First-principles data

rev-vdW-DF2 gives ScI3 adsorbed on the CH3-precovered (8.6 nm⁻²), Al/Sc-terminated Al3Sc(111) surface (in-plane cell area 1.16 nm²) a longest intra-adsorbate Sc-I bond length of 2.70 angstrom.